initially bare Si(100), with buckled dimers (p(2×2)), after adsorbing 1.7 S per nm², 1.18 nm² cell
functional: r2SCAN+rVV10
remark: from a provisional projection
ICOHP(S-Si), mean for added S bonded to 2 Si: -5.81 eV
ICOBI-derived mean bond order of S–Si bonds formed by added S having 2 Si in the first coordination shell: 0.93